Calculated properties

[SevenNet-l3i5 (machine-learned potential)] Be3 Mn1 Se4 in P-43m, cubic (remark: not the ground state): formation energy = -0.7 eV atom⁻¹
[MACE-MPA-0 (machine-learned potential)] S1 Se3 Zr4 in I4mm, tetragonal: formation energy = -1.3 eV atom⁻¹
[PET-OMAD-S (machine-learned potential)] Al6 Ca1 Pt2 Sr1 in Amm2, orthorhombic: formation energy = -0.7 eV atom⁻¹
[HSE06] Hf5 Nb1 Rh4 in P4/mmm, tetragonal (remark: doubtful: it includes the strain energy of another functional's geometry): formation energy = -0.8 eV atom⁻¹
[LDA] Hf2 S5 Se1 Ti1 in Cm, monoclinic (remark: doubtful: it includes the strain energy of another functional's geometry): formation energy = -1.5 eV atom⁻¹
[LAK] B1 Ru6 Sc1 Ti1 in F-43m, cubic (remark: doubtful: it includes the strain energy of another functional's geometry): formation energy = -0.3 eV atom⁻¹
[r²SCAN] Co3 Sc2 Si1 in P6_3/mmc, hexagonal (remark: doubtful: it includes the strain energy of another functional's geometry): formation energy = -0.5 eV atom⁻¹
[r²SCAN] Cd1 Hg1 Mg4 Se8 Zn2 in Pm, monoclinic: formation energy = -1.1 eV atom⁻¹
[PBEsol] Ir2 Rh7 in P-31m, trigonal: formation energy = 0.0 eV atom⁻¹
[LDA] Y3Al in Pm-3m (remark: doubtful: it includes the strain energy of another functional's geometry): formation energy = -0.2 eV atom⁻¹
[PET-MAD-S 1.6 (machine-learned potential)] Ag1 Cu9 in C2/m, monoclinic: formation energy = 0.0 eV atom⁻¹
[MACE-MPA-0 (machine-learned potential)] MgNi2Ga in P4/mmm: formation energy = -0.3 eV atom⁻¹
[HSE06] Be1 S2 Se2 Zn3 in Cmm2, orthorhombic: formation energy = -0.9 eV atom⁻¹
[PET-OMAD-S (machine-learned potential)] Au1 In1 Y1 in P-62m, hexagonal: formation energy = -0.8 eV atom⁻¹
[PBEsol+D3] Cd3 Mg3 S1 Se5 in Cm, monoclinic (remark: doubtful: it includes the strain energy of another functional's geometry): formation energy = -0.9 eV atom⁻¹
[r2SCAN+rVV10] Ca4 Pb1 Te5 in I4/mmm, tetragonal: formation energy = -1.6 eV atom⁻¹